Computed values

| compound | space group | case | functional | vacuum work function [eV] |
|---|---|---|---|---|
| VCo$_{2}$Si$_{3}$ (11-20) surface | R3m, #160 | 5.6 Å film | DFT (PBEsol) | 4.68 |